formula  system  theory  remark  result
reaction [Zn(H2O)6]²⁺ + C2O4²⁻ ⇌ [Zn(C2O4)(H2O)4] + 2 H2O in aqueous solution  ligand, in any protonation state: oxalate  LC-ωPBE-D3(BJ)/SMD//B3LYP-D4 with no outer waters  the same calculation in ωB97M-V/SMD missed its lab check; the method's mean absolute error on like measurements is 8.8 log units  log10 of the binding constant at 25 °C 13.7
complexation equilibrium [Ni(H2O)6]²⁺ + C2H3O3⁻ ⇌ [Ni(C2H3O3)(H2O)4]⁺ + 2 H2O in water  ligand, in any protonation state: glycolate  PBE0-D3(BJ)/SMD//B3LYP-D4 with 12 explicit outer waters  the same calculation in ωB97M-V/SMD missed its lab check; the method's mean absolute error on like measurements is 2.2 log units  log10 of the binding constant at 25 °C 9.1
binding of C2O4²⁻ to [La(H2O)9]³⁺ in water to give [La(C2O4)(H2O)7]⁺ and 2 H2O  ligand, in any protonation state: oxalate  r²SCAN-D4/SMD//B3LYP-D4 with no outer waters  the same calculation in ωB97M-V/SMD missed its lab check; the method's mean absolute error on like measurements is 8.8 log units  log10 of the binding constant at 25 °C 12.3
[Fe(H2O)6]³⁺ + NH3 ⇌ [Fe(NH3)(H2O)5]³⁺ + H2O in water  -  r²SCAN-D4/SMD//B3LYP-D4 with no outer waters  the same calculation in ωB97M-V/SMD missed its lab check; the method's mean absolute error on like measurements is 8.8 log units  log10 of the binding constant at 25 °C 7.1
reaction of [Ga(H2O)6]³⁺ with H2PO2⁻ in water to give [Ga(H2PO2)(H2O)5]²⁺ and H2O  ligand, in any protonation state: hypophosphite  r²SCAN-D4/SMD//B3LYP-D4 with no outer waters  the same calculation in ωB97M-V/SMD missed its lab check; the method's mean absolute error on like measurements is 8.8 log units  log10 of the binding constant at 25 °C 13.0
the aqueous equilibrium [Ru(H2O)6]³⁺ + C2H3N4⁻ ⇌ [Ru(C2H4N4)(OH)(H2O)4]²⁺ + H2O  ligand, in any protonation state: 3-amino-1,2,4-triazole  ωB97M-V/C-PCM//B3LYP-D4 with no outer waters  the same calculation in ωB97M-V/SMD missed its lab check  log10 of the binding constant at 25 °C 43.5
binding of C3H5NO2S²⁻ to [In(H2O)6]³⁺ in water to give [In(C3H5NO2S)(H2O)4]⁺ and 2 H2O  ligand, in any protonation state: L-cysteinate  ωB97M-V/SMD//B3LYP-D4 with 12 explicit outer waters  this method missed its lab check; the method's mean absolute error on like measurements is 1.8 log units  log10 of the binding constant at 25 °C 19.1; standard Gibbs energy of reaction at 25 °C -109.1 kJ/mol
reaction of [Ga(H2O)6]³⁺ with CH3S⁻ in water to give [Ga(CH3S)(H2O)5]²⁺ and H2O  ligand, in any protonation state: methanethiolate  ωB97M-V/SMD//B3LYP-D4 with no outer waters  this method missed its lab check; the method's mean absolute error on like measurements is 8.1 log units  log10 of the binding constant at 25 °C 21.6; standard Gibbs energy of reaction at 25 °C -123.5 kJ/mol
reaction of [Fe(H2O)6]³⁺ with C4H4NO2⁻ in water to give [Fe(C4H5NO2)(OH)(H2O)4]²⁺ and H2O  ligand, in any protonation state: succinimidate  ωB97M-V/SMD//B3LYP-D4 with 12 explicit outer waters  this method missed its lab check; the method's mean absolute error on like measurements is 1.8 log units; a structure keeps a stray imaginary mode  log10 of the binding constant at 25 °C 6.2; standard Gibbs energy of reaction at 25 °C -35.5 kJ/mol
solution-phase equilibrium C2H8N2 + [Co(H2O)6]²⁺ ⇌ [Co(C2H8N2)(H2O)4]²⁺ + 2 H2O (solvent: water)  ligand, in any protonation state: ethylenediamine  r²SCAN-D4/SMD//B3LYP-D4 with 12 explicit outer waters  the same calculation in ωB97M-V/SMD missed its lab check; the method's mean absolute error on like measurements is 1.9 log units; a structure keeps a stray imaginary mode  log10 of the binding constant at 25 °C 10.0
[Cu(H2O)4]^+ + C2O4^2- = [Cu(C2O4)(H2O)]^- + 3 H2O (aqueous)  ligand, in any protonation state: oxalate  PBE0-D3(BJ)/SMD//B3LYP-D4 with no outer waters  the same calculation in ωB97M-V/SMD missed its lab check; the method's mean absolute error on like measurements is 8.8 log units  log10 of the binding constant at 25 °C 10.5
the aqueous equilibrium [Ag(CN)2]⁻ + CN⁻ ⇌ [Ag(CN)3]²⁻  ligand, in any protonation state: cyanide  r²SCAN-D4/SMD//B3LYP-D4 with no outer waters  the same calculation in ωB97M-V/SMD missed its lab check; the method's mean absolute error on like measurements is 8.8 log units  log10 of the binding constant at 25 °C 1.7
the aqueous equilibrium [InF4(H2O)2]⁻ + F⁻ ⇌ [InF5(H2O)]²⁻ + H2O  -  ωB97M-V/C-PCM//B3LYP-D4 with no outer waters  the same calculation in ωB97M-V/SMD missed its lab check  log10 of the binding constant at 25 °C 10.7
complexation equilibrium [Ni(H2O)6]²⁺ + C6H5O3⁻ ⇌ [Ni(C6H5O3)(H2O)4]⁺ + 2 H2O in water  ligand, in any protonation state: maltolate  PBE0-D3(BJ)/SMD//B3LYP-D4 with no outer waters  the same calculation in ωB97M-V/SMD missed its lab check; the method's mean absolute error on like measurements is 8.8 log units  log10 of the binding constant at 25 °C 15.9
aqueous equilibrium [PbF3]⁻ + F⁻ + H2O ⇌ [PbF4(H2O)]²⁻  -  r²SCAN-D4/SMD//B3LYP-D4 with 12 explicit outer waters  the same calculation in ωB97M-V/SMD missed its lab check; the method's mean absolute error on like measurements is 1.9 log units  log10 of the binding constant at 25 °C -1.2
displacement of 3 H2O from aqueous [Co(H2O)6]²⁺ by C6H5O7³⁻ to form [Co(C6H5O7)(H2O)3]⁻  ligand, in any protonation state: citrate  ωB97M-V/SMD//B3LYP-D4 with no outer waters  this method missed its lab check; the method's mean absolute error on like measurements is 8.1 log units  log10 of the binding constant at 25 °C 20.8; standard Gibbs energy of reaction at 25 °C -118.6 kJ/mol
the aqueous equilibrium [Zn(H2O)6]²⁺ + C5H8NO2⁻ ⇌ [Zn(C5H8NO2)(H2O)4]⁺ + 2 H2O  ligand, in any protonation state: L-prolinate  PBE0-D3(BJ)/SMD//B3LYP-D4 with no outer waters  the same calculation in ωB97M-V/SMD missed its lab check; the method's mean absolute error on like measurements is 8.8 log units  log10 of the binding constant at 25 °C 13.1
aqueous equilibrium [Co(H2O)6]³⁺ + C2H4O7P2⁴⁻ ⇌ [Co(C2H4O7P2)(H2O)3]⁻ + 3 H2O  ligand, in any protonation state: 1-hydroxyethane-1,1-diphosphonate  r²SCAN-D4/SMD//B3LYP-D4 with no outer waters  the same calculation in ωB97M-V/SMD missed its lab check; the method's mean absolute error on like measurements is 8.8 log units; a ligand is largely a radical, so the oxidation state is only formal  log10 of the binding constant at 25 °C 56.5
coordination of the H3SiO4⁻ anion to [Co(H3SiO4)(H2O)5]⁺ in water to yield neutral [Co(H3SiO4)2(H2O)4] and release one H2O  ligand, in any protonation state: silicate  ωB97M-V/SMD//B3LYP-D4 with 12 explicit outer waters  this method missed its lab check; the method's mean absolute error on like measurements is 1.8 log units  log10 of the binding constant at 25 °C 5.2; standard Gibbs energy of reaction at 25 °C -29.9 kJ/mol
ZnCl(H2O)5+ + Cl- = ZnCl2(H2O)2 + 3 H2O (aqueous)  -  r²SCAN-D4/SMD//B3LYP-D4 with no outer waters  the same calculation in ωB97M-V/SMD missed its lab check; the method's mean absolute error on like measurements is 8.8 log units  log10 of the binding constant at 25 °C 10.0
the aqueous equilibrium [Cu(H2O)6]²⁺ + CN⁻ ⇌ [Cu(CN)(H2O)4]⁺ + 2 H2O  ligand, in any protonation state: cyanide  ωB97M-V/SMD//B3LYP-D4 with 12 explicit outer waters  this method missed its lab check; the method's mean absolute error on like measurements is 1.8 log units  log10 of the binding constant at 25 °C 11.0; standard Gibbs energy of reaction at 25 °C -62.7 kJ/mol
complexation reaction [TeCl4(H2O)2] + Cl⁻ → [TeCl5]⁻ + 2 H2O in water  -  ωB97M-V/SMD//B3LYP-D4 with no outer waters  this method missed its lab check; the method's mean absolute error on like measurements is 8.1 log units  log10 of the binding constant at 25 °C 11.6; standard Gibbs energy of reaction at 25 °C -66.0 kJ/mol
the aqueous equilibrium [Bi(H2O)8]³⁺ + C2H3N3 ⇌ [Bi(C2H3N3)(H2O)7]³⁺ + H2O  ligand, in any protonation state: 1,2,4-triazole  ωB97M-V/SMD//B3LYP-D4 with no outer waters  this method missed its lab check; the method's mean absolute error on like measurements is 8.1 log units  log10 of the binding constant at 25 °C -0.4; standard Gibbs energy of reaction at 25 °C 2.3 kJ/mol
the aqueous equilibrium [Sn(H2O)6]⁴⁺ + Cl⁻ ⇌ [SnCl(H2O)5]³⁺ + H2O  -  DLPNO-CCSD(T)/CBS//B3LYP-D4 plus ωB97M-V/SMD solvation with no outer waters  the same calculation in ωB97M-V/SMD missed its lab check; the method's mean absolute error on like measurements is 9.5 log units  log10 of the binding constant at 25 °C 23.7
binding of C5H7NO4²⁻ to [Ru(H2O)6]³⁺ in water to give [Ru(C5H8NO4)(OH)(H2O)3]⁺ and 2 H2O  ligand, in any protonation state: L-glutamate  LC-ωPBE-D3(BJ)/SMD//B3LYP-D4 with no outer waters  the same calculation in ωB97M-V/SMD missed its lab check; the method's mean absolute error on like measurements is 8.8 log units  log10 of the binding constant at 25 °C 40.2
complexation equilibrium [Cd(H2O)7]²⁺ + H3SiO4⁻ ⇌ [Cd(H3SiO4)(H2O)5]⁺ + 2 H2O in water  ligand, in any protonation state: silicate  LC-ωPBE-D3(BJ)/SMD//B3LYP-D4 with no outer waters  the same calculation in ωB97M-V/SMD missed its lab check; the method's mean absolute error on like measurements is 8.8 log units  log10 of the binding constant at 25 °C 10.4
[IrCl5(H2O)]²⁻(aq) + Cl⁻(aq) ⇌ [IrCl6]³⁻(aq) + H2O  -  r²SCAN-D4/SMD//B3LYP-D4 with 12 explicit outer waters  the same calculation in ωB97M-V/SMD missed its lab check; the method's mean absolute error on like measurements is 1.9 log units  log10 of the binding constant at 25 °C -7.5
[Au(H2O)4]³⁺ + C2H3N3 ⇌ [Au(C2H3N3)(H2O)3]³⁺ + H2O in water  ligand, in any protonation state: 1,2,4-triazole  r²SCAN-D4/SMD//B3LYP-D4 with no outer waters  the same calculation in ωB97M-V/SMD missed its lab check; the method's mean absolute error on like measurements is 8.8 log units  log10 of the binding constant at 25 °C 16.0
substitution of NH3 for H2O in aqueous [Ru(NH3)3(H2O)3]²⁺ to form [Ru(NH3)4(H2O)2]²⁺  -  ωB97M-V/SMD//B3LYP-D4 with no outer waters  this method missed its lab check; the method's mean absolute error on like measurements is 8.1 log units  log10 of the binding constant at 25 °C 7.3; standard Gibbs energy of reaction at 25 °C -41.7 kJ/mol
the aqueous equilibrium [Al(H2O)6]³⁺ + C2F3O2⁻ ⇌ [Al(C2F3O2)(H2O)5]²⁺ + H2O  ligand, in any protonation state: trifluoroacetate  PBE0-D3(BJ)/SMD//B3LYP-D4 with no outer waters  the same calculation in ωB97M-V/SMD missed its lab check; the method's mean absolute error on like measurements is 8.8 log units  log10 of the binding constant at 25 °C 6.8
[AlF5(H2O)]²⁻(aq) + F⁻(aq) ⇌ [AlF6]³⁻(aq) + H2O  -  ωB97M-V/C-PCM//B3LYP-D4 with no outer waters  the same calculation in ωB97M-V/SMD missed its lab check  log10 of the binding constant at 25 °C 4.1
the aqueous equilibrium [Zn(H2O)6]²⁺ + CH5N ⇌ [Zn(CH5N)(H2O)5]²⁺ + H2O  ligand, in any protonation state: methylamine  PBE0-D3(BJ)/SMD//B3LYP-D4 with 12 explicit outer waters  the same calculation in ωB97M-V/SMD missed its lab check; the method's mean absolute error on like measurements is 2.2 log units  log10 of the binding constant at 25 °C 4.1